First-principles data

LDA run on InGaAlP3 (P3m1, No. 156), (11-20) surface, 8.0 Å film finished: computed bandgap = 1.34 eV
PBEsol run on L12 Fe3Pt (Pm-3m, No. 221), (111) surface, 6.4 Å film finished: average DOS within approximately ±0.2 eV of the Fermi level = 1.298 states/eV per atom, DOS spin polarization near E_F = -63.30 %, max. atomic spin moment m_s = 2.798 Bohr magnetons
PET-OMat-S (machine-learned potential) run on quaternary Heusler MnCoNiSn (F-43m), neutral Ni-on-Mn antisite, 32-atom cell, from the pure elements finished: E_form = 0.48 eV
PBE run on GeSi2N4 (Pm, No. 6), neutral vacancy on the N sublattice (site 5 of 8), 28-atom cell finished: average outward breathing displacement of the defect's nearest neighbours = -0.057 Å, maximum host-atom displacement = 0.124 Å
PBE run on Zr2GeSi3 (C2/m), (001) surface, 14.9 Å film finished: computed bandgap = 0.00 eV
PBEsol run on Cd4SeTe3 (R3m, No. 160), In atom occupying a Cd lattice site (site 1 of 4), 6.25% In finished: a = 4.541 Å, length of lattice vector c = 44.42 Å, ⟨d⟩ from the doped site to its 4 NNs = 2.803 Å, ΔV/V (per-atom volumes) = 1.161 %
HSE06 run on NaYbS2 (R-3m, No. 166), (11-20) surface, 3.9 Å film (remark: 4f levels left out) finished: computed direct band gap = 4.045 eV
PBE run on WNbS4, 2D form finished: work function φ = 5.94 eV
PBE run on SiC (silicon carbide) (I-4m2, No. 119), P atom occupying a C lattice site, under +1% of biaxial strain in the (001) plane, 1 in 16 (remark: doubtful) finished: net magnetic moment of the simulation cell (spin only) = 0.339 Bohr magnetons, max. atomic spin moment m_s = 0.003 Bohr magnetons
PBE run on ZrSnSi2SO7 (Cm, No. 8) finished: atomic volume = 13.1 Å3/atom
PBEsol run on PdNiSi (P-62m, No. 189), Pt atom occupying a Pd lattice site, 16.7% Pt finished: average DOS within approximately ±0.4 eV of the Fermi level = 0.231 states/eV per atom
PBEsol run on TiTa2NbCo8 (P3m1, No. 156), neutral vacancy on the Ta sublattice (next to 12 Co, 3 Nb and 1 Ti), 36-atom cell (remark: doubtful) finished: net magnetic moment of the simulation cell (spin only) = 9.857 Bohr magnetons
PBEsol run on Si3C2Ge (I-4m2), (100) surface, 4.9 Å film finished: specific surface energy = 1.54 J/m²
PBEsol run on ScInN2 (P4/mmm), neutral N vacancy (next to 4 In and 2 Sc), 32-atom cell, from the pure elements (remark: doubtful: it includes the strain energy of another functional's geometry) finished: E_form = 1.76 eV
PBEsol run on Na4LiF5 (R-3m), neutral Na vacancy (site 1 of 2), 30-atom cell finished: net magnetic moment of the simulation cell (spin only) = 1 Bohr magnetons, max. atomic spin moment m_s = 0.140 Bohr magnetons
rev-vdW-DF2 run on Hf3SSe5 (R3, No. 146), 2D form, 2 layers finished: hole eff. mass (directional harmonic avg.) = 0.192 m_e